Simulation summary

Q: What does PBEsol on HSE06 geometries give for H in an interstitial position neighboring H in an interstitial position (H(i)–H(i)) in m-hafnium oxide (charge +1, spin 1/2, about C1 symmetry, nucleus: Hf with 7 O at 2.06 to 2.25 Å, 3.2 Å from the atom with the most spin) (remark: hardly checked against measurements for such a metal; this charge is never the stable one; the orbital term is left out, and may be large; the isotropic part lacks core polarization)?
A: The ¹⁷⁷Hf isotropic hyperfine parameter a_iso is -10.2 MHz and the ¹⁷⁷Hf anisotropic hyperfine parameter b (A∥ = a + 2b) is 4.97 MHz.